Computed values

Formula, Symmetry, Theory, Result
EuRu2P2, I4/mmm, GGA-PBE, magnetic moment per atom 1.4 Bohr magnetons per atom
TcO(SO4), Pna21, r²SCAN, heat of formation -1.4 eV/atom